Calculated properties

r²SCAN+rVV10 run on CsAuTiSe3 [Cmcm] finished: formation energy = -1.0 eV atom⁻¹